DFT results

DFT (PBEsol) run on Mn2Fe5Zn [I4/mmm] (remark: doubtful) finished: formation energy = 0.02 eV atom⁻¹
DFT-LDA run on Fe [Fm-3m], +1.5% uniaxial strain along [111], other dimensions held (remark: doubtful) finished: largest single-site spin moment (m_max) = 0.000 Bohr magnetons [experiment: unstrained Fe (γ, Fm-3m): ordered moment 0.7 μB (for Fe, neutron diffraction)]